First-principles data

| compound | space group | case | method | remark | ΔE vs. FCC [meV per atom] |
|---|---|---|---|---|---|
| hcp Al | P63/mmc | - | PET-OMAD-S (machine-learned potential) | - | 27.87 |
| Ni | Im-3m | - | PBE | doubtful: it includes the strain energy of another functional's geometry | 101.5 |
| 4H hexagonal Ag | - | input structure in space group P63/mmc | r²SCAN | doubtful: it includes the strain energy of another functional's geometry | 3.60 |
| Pt | Im-3m | - | PBE | doubtful | 103.0 |
| cubic Th | Fm-3m, no. 225 | input structure in space group I4/mmm | LDA | doubtful | -19.11 |
| dhcp Pd | - | input structure in space group P63/mmc | LDA (VWN) | doubtful: it includes the strain energy of another functional's geometry | 13.29 |
| hcp Ir | P63/mmc, no. 194 | - | PET-OMAD-S (machine-learned potential) | - | 76.10 |